First-principles data

Crystal	Case	Functional	Remark	Result
a-InGaO (In:Ga = 1:1)	O atom (bonded to 2 In and 1 Ga; 2.98 Å from the defect) at interstitial H (charge -1; as H on metal; nearest metals In at 1.8 Å, In at 2.2 Å, In at 2.5 Å, Ga at 3.0 Å and Ga at 3.2 Å)	r2SCAN meta-GGA	such values missed their lab check; a learned potential made the glass; usually not the lowest form at this charge	quadrupole coupling C_Q of ¹⁷O 5.86 MHz; field-gradient asymmetry η 0.22
a-GaZnO (Ga:Zn = 2:1)	O atom (bonded to 2 Ga and 1 Zn; 2.90 Å from the defect) at interstitial H (charge +1; as a hydroxyl; nearest metals Ga at 2.3 Å, Ga at 2.4 Å, Ga at 2.6 Å, Ga at 3.3 Å and Ga at 3.3 Å)	LAK on r2SCAN geometries	such values missed their lab check; a learned potential made the glass	quadrupole coupling C_Q of ¹⁷O 5.61 MHz
amorphous multicomponent oxide with In, Ga and Zn cations in a mole ratio of 2:3:1	O atom (bonded to 4 In; 2.75 Å from the defect) at an O vacancy holding one H (charge +1; as H on metal; the missing O was bonded to 1 In and 2 Ga; nearest metals Ga at 1.6 Å, In at 2.5 Å, Ga at 2.8 Å, Ga at 2.8 Å and In at 3.2 Å)	HSE06 on r2SCAN geometries	such values missed their lab check; a learned potential made the glass; includes a lasting rearrangement of the glass	quadrupole coupling C_Q of ¹⁷O 1.35 MHz
amorphous In-Ga oxide (In:Ga = 1:5)	O atom (bonded to 3 Ga; to 2 Ga without the defect; 3.96 Å from the defect) at interstitial H (charge +1; as a hydroxyl; nearest metals Ga at 2.4 Å, Ga at 2.5 Å, Ga at 2.9 Å, In at 3.0 Å and Ga at 3.1 Å)	LAK on r2SCAN geometries	such values missed their lab check; a learned potential made the glass; includes a lasting rearrangement of the glass	quadrupole coupling C_Q of ¹⁷O 5.01 MHz
amorphous In-Zn oxide (In:Zn = 2:1)	O atom (bonded to 4 In; to 3 In without the defect; 3.73 Å from the defect) at interstitial H (charge -1; as H on metal; nearest metals In at 1.8 Å, In at 1.9 Å, Zn at 2.6 Å, In at 3.2 Å and Zn at 3.5 Å)	r2SCAN meta-GGA	such values missed their lab check; a learned potential made the glass; usually not the lowest form at this charge	quadrupole coupling C_Q of ¹⁷O 2.82 MHz; field-gradient asymmetry η 0.53
amorphous multicomponent oxide with In, Ga and Zn cations in a mole ratio of 1:4:1	O atom (bonded to 2 Ga and 1 Zn; 3.33 Å from the defect) at an O vacancy (charge +2; the missing O was bonded to 2 Ga and 1 Zn; nearest metals Ga at 1.6 Å, Ga at 2.4 Å, Zn at 2.7 Å, Ga at 3.0 Å and Ga at 3.5 Å)	HSE06 on r2SCAN geometries	such values missed their lab check; a learned potential made the glass; includes a lasting rearrangement of the glass	quadrupole coupling C_Q of ¹⁷O 4.23 MHz
amorphous multicomponent oxide with In, Ga and Zn cations in a mole ratio of 3:2:1	O atom (bonded to 2 In and 2 Ga; 2.54 Å from the defect) at an O vacancy (charge 0; the missing O was bonded to 3 In and 1 Ga; nearest metals In at 1.9 Å, In at 2.1 Å, In at 2.4 Å, Ga at 2.4 Å and Ga at 3.7 Å)	LAK on r2SCAN geometries	such values missed their lab check; a learned potential made the glass; it may ionize in a larger cell	quadrupole coupling C_Q of ¹⁷O -3.25 MHz
amorphous Ga-Zn oxide (Ga:Zn = 5:1)	O atom (neighbours Ga at 1.84 Å (which has 4 O), Zn at 2.04 Å (3 O), Zn at 2.06 Å (4 O), Zn at 2.10 Å (5 O); 2.65 Å from the defect) at an O vacancy (charge 0; the missing O was bonded to 1 Ga and 2 Zn; nearest metals Ga at 1.5 Å, Zn at 1.6 Å, Zn at 2.5 Å, Ga at 3.2 Å and Ga at 3.5 Å)	LAK on r2SCAN geometries	such values missed their lab check; a learned potential made the glass	quadrupole coupling C_Q of ¹⁷O -4.22 MHz; field-gradient asymmetry η 0.09
amorphous In-Ga oxide (In:Ga = 2:1)	O atom (bonded to 1 In and 2 Ga; 2.85 Å from the defect) at interstitial H (charge -1; as H on metal; nearest metals In at 1.8 Å, In at 2.0 Å, In at 2.1 Å, Ga at 3.2 Å and In at 3.5 Å)	r2SCAN meta-GGA	such values missed their lab check; a learned potential made the glass; usually not the lowest form at this charge	quadrupole coupling C_Q of ¹⁷O 4.83 MHz; field-gradient asymmetry η 0.46